First-principles data

Crystal & Case & Method & Wiberg bond index of the Ti–O bond to the leaving group & IAO charge on the central Ti atom [e] & net atomic charge of the leaving O from IAO population analysis [e] \\
\hline
first intermediate in the aqueous cleavage of the Ti-O bond of TiF3-OSi(OH)3 (a cluster model of a silicate of Ti) by H2O2 (keeping its O-O bond) & 3 further explicit waters, etchant at 1 mol/L, a path on which the metal first binds the new group; at this point: with the bond whole and a new group other than water on the metal & ωB97M-V/SMD//B3LYP-D4 & 0.92 & 1.61 & -0.88 \\
the second transition state in the aqueous cleavage of the Ti-O bond of Ti(OSiH3)2(OH)-OSiH3 (a cluster model of a silicate of Ti) by H3PO4 & 3 further explicit waters, etchant at 1 mol/L, a path on which the metal first binds the new group; at this point: H transfer & ωB97M-V/SMD//B3LYP-D4 & 0.44 & 1.48 & -0.93 \\